First-principles data

TaMo₃S₅Te₃ (space group Pm) | r2SCAN+D3(BJ) | mean distance from the Mo site to its first shell of neighbours: 2.410 Å